Computed values

r2SCAN-D4//ωB97X-D3(BJ) predicts that the gas-phase dissociative ionization e⁻ + TiCpF3 → TiF3⁺ + Cp + 2 e⁻ (remark: not checked against measurements) has a thermochemical threshold energy at 0 K of 12.32 eV. r2SCAN-D4//ωB97X-D3(BJ) predicts that I atom elimination from CHClI<sub>2</sub> upon gas-phase electron capture to leave the CHClI⁻ anion (remark: not checked against measurements) has a thermochemical threshold energy at 0 K of 0.17 eV. CCSD(T)//ωB97X-D3(BJ) gives the gas-phase dissociative electron attachment e⁻ + Mg(NMe2)(OH) → Mg(OH)⁻ + NMe2 (remark: not checked against measurements) a thermochemical threshold energy at 0 K of 1.78 eV. r2SCAN-D4//ωB97X-D3(BJ) predicts that the gas-phase dissociative electron attachment e⁻ + C2HF3 → CHF=CF⁻ + F (parent molecule: trifluoroethylene) (remark: not checked against measurements) has a thermochemical threshold energy at 0 K of 3.56 eV. r2SCAN-D4//ωB97X-D3(BJ) gives the gas-phase dissociative ionization e⁻ + MoO2Br → MoOBr⁺ + O + 2 e⁻ (remark: not checked against measurements) a thermochemical threshold energy at 0 K of 14.70 eV. ωB97M-V//ωB97X-D3(BJ) gives the gas-phase dissociative ionization e⁻ + AlMe(OSiMe3) → AlMe + OSiMe3⁺ (rearranged) + 2 e⁻ (remark: not checked against measurements) a thermochemical threshold energy at 0 K of 10.01 eV. B2GP-PLYP-D3(BJ)//ωB97X-D3(BJ) gives the gas-phase dissociative ionization e⁻ + AlH(NMe3) → AlH + NMe3⁺ + 2 e⁻ (remark: not checked against measurements) a thermochemical threshold energy at 0 K of 8.43 eV. r2SCAN-D4//ωB97X-D3(BJ) gives I atom elimination from CH<sub>2</sub>BrI upon gas-phase electron capture to leave the CH<sub>2</sub>Br⁻ anion (remark: not checked against measurements) a thermochemical threshold energy at 0 K of 1.28 eV. B2GP-PLYP-D3(BJ)//ωB97X-D3(BJ) predicts that the gas-phase DEA channel RhCl2(NH2) + e⁻ → RhCl2⁻ + NH2 (remark: not checked against measurements; a ground state's spin is unsure) has a thermochemical threshold energy at 0 K of -0.99 eV. B2GP-PLYP-D3(BJ)//ωB97X-D3(BJ) predicts that dissociative ionization of gaseous SnFI into SnI + F⁺ + 2 e⁻ by electron impact (remark: not checked against measurements) has a thermochemical threshold energy at 0 K of 22.30 eV. r2SCAN-D4//ωB97X-D3(BJ) predicts that dissociative ionization of gaseous WF<sub>4</sub> into WF<sub>3</sub> + F⁺ + 2 e⁻ by electron impact (remark: not checked against measurements; a ground state's spin is unsure) has a thermochemical threshold energy at 0 K of 23.08 eV. PBE0-D3(BJ)//ωB97X-D3(BJ) predicts that the gas-phase dissociative ionization e⁻ + BH(OtBu) → BH + OtBu⁺ (rearranged) + 2 e⁻ (remark: not checked against measurements) has a thermochemical threshold energy at 0 K of 11.27 eV. PBE0-D3(BJ)//ωB97X-D3(BJ) gives the gas-phase dissociative ionization e⁻ + BMe2(NEt2) → BMe(NEt2)⁺ + CH3 + 2 e⁻ (remark: not checked against measurements) a thermochemical threshold energy at 0 K of 9.68 eV. CCSD(T)//ωB97X-D3(BJ) gives the gas-phase dissociative electron attachment e⁻ + PH2(OiPr) → PH2⁻ + OiPr (remark: not checked against measurements) a thermochemical threshold energy at 0 K of 2.22 eV. B2GP-PLYP-D3(BJ)//ωB97X-D3(BJ) predicts that the gas-phase ion-pair formation e⁻ + Si(tBu)Cl2 → SiCl2⁻ + tBu⁺ + e⁻ (remark: not checked against measurements) has a thermochemical threshold energy at 0 K of 7.28 eV. B2GP-PLYP-D3(BJ)//ωB97X-D3(BJ) gives H⁻ formation from gaseous AlH<sub>3</sub>(OH<sub>2</sub>) by electron-induced ion-pair dissociation, leaving AlH<sub>2</sub>(OH<sub>2</sub>)⁺ (remark: not checked against measurements) a thermochemical threshold energy at 0 K of 8.67 eV. ωB97M-V//ωB97X-D3(BJ) gives the gas-phase ion-pair formation e⁻ + ZnEt2(NHMe2) → ZnEt(NHMe2)⁺ + C2H5⁻ + e⁻ (remark: not checked against measurements) a thermochemical threshold energy at 0 K of 7.87 eV. ωB97M-V//ωB97X-D3(BJ) gives dissociative ionization of gaseous SnF<sub>2</sub>Cl<sub>2</sub> into SnF<sub>2</sub>Cl + Cl⁺ + 2 e⁻ by electron impact (remark: not checked against measurements) a thermochemical threshold energy at 0 K of 16.55 eV. r2SCAN-D4//ωB97X-D3(BJ) gives the gas-phase dissociative ionization e⁻ + ZrCl2(NMe2)2 → ZrCl2(NMe2) + NMe2⁺ + 2 e⁻ (remark: not checked against measurements; a ground state's spin is unsure; the ion is taken intact, though it has a lower isomer) a thermochemical threshold energy at 0 K of 12.21 eV. PBE0-D3(BJ)//ωB97X-D3(BJ) predicts that the gas-phase ion-pair formation e⁻ + SnMe3(OH) → SnMe3⁺ + OH⁻ + e⁻ (remark: not checked against measurements) has a thermochemical threshold energy at 0 K of 8.66 eV. ωB97M-V//ωB97X-D3(BJ) gives CuCl⁻ formation through loss of neutral N<sub>2</sub> in DEA to gaseous CuCl(N<sub>2</sub>) (remark: not checked against measurements) a thermochemical threshold energy at 0 K of -0.33 eV. PBE0-D3(BJ)//ωB97X-D3(BJ) gives the gas-phase dissociative electron attachment e⁻ + Al(allyl) → Al⁻ + allyl (remark: not checked against measurements) a thermochemical threshold energy at 0 K of 2.12 eV. ωB97M-V//ωB97X-D3(BJ) predicts that the gas-phase dissociative electron attachment e⁻ + As(OH) → As⁻ + OH (remark: not checked against measurements) has a thermochemical threshold energy at 0 K of 2.44 eV. r2SCAN-D4//ωB97X-D3(BJ) predicts that the gas-phase dissociative ionization e⁻ + ZnMe(dmae) → ZnMe + dmae⁺ (rearranged) + 2 e⁻ (dmae: 2-dimethylaminoethoxo) (remark: not checked against measurements) has a thermochemical threshold energy at 0 K of 9.08 eV. PBE0-D3(BJ)//ωB97X-D3(BJ) gives the gas-phase dissociative electron attachment e⁻ + GaMe2Ph → GaMe2⁻ + Ph (remark: not checked against measurements) a thermochemical threshold energy at 0 K of 2.72 eV. PBE0-D3(BJ)//ωB97X-D3(BJ) predicts that the gas-phase dissociative ionization e⁻ + Si(NH2)(NMe2)2 → Si(NH2)(NMe2) + NMe2⁺ + 2 e⁻ (remark: not checked against measurements; a ground state's spin is unsure; the ion is taken intact, though it has a lower isomer) has a thermochemical threshold energy at 0 K of 10.57 eV. CCSD(T)//ωB97X-D3(BJ) predicts that dissociative electron capture by gaseous CH<sub>2</sub>FCHF<sub>2</sub> to give CH<sub>2</sub>FCF<sub>2</sub> + H⁻ (parent molecule: 1,1,2-trifluoroethane) (remark: not checked against measurements) has a thermochemical threshold energy at 0 K of 3.61 eV. r2SCAN-D4//ωB97X-D3(BJ) predicts that the gas-phase dissociative electron attachment e⁻ + Mg(NMe2)2 → Mg(NMe2)⁻ + NMe2 (remark: not checked against measurements) has a thermochemical threshold energy at 0 K of 1.48 eV. PBE0-D3(BJ)//ωB97X-D3(BJ) predicts that F⁻ formation from gaseous TaHF by electron-induced ion-pair dissociation, leaving TaH⁺ (remark: not checked against measurements; a ground state's spin is unsure) has a thermochemical threshold energy at 0 K of 10.35 eV. CCSD(T)//ωB97X-D3(BJ) gives dissociative ionization of gaseous SiFBrI into SiFI + Br⁺ + 2 e⁻ by electron impact (remark: not checked against measurements) a thermochemical threshold energy at 0 K of 13.76 eV. r2SCAN-D4//ωB97X-D3(BJ) gives gas-phase DEA with rearrangement of the fragment anion (e⁻ + Cu(O<sub>2</sub>CH)<sub>2</sub> → Cu(O<sub>2</sub>CH)⁻ + O<sub>2</sub>CH) (remark: not checked against measurements) a thermochemical threshold energy at 0 K of 2.32 eV. r2SCAN-D4//ωB97X-D3(BJ) gives the gas-phase DEA channel Ir(OH)<sub>3</sub> + e⁻ → Ir(OH)<sub>2</sub> + OH⁻ (remark: not checked against measurements; a ground state's spin is unsure) a thermochemical threshold energy at 0 K of 1.71 eV.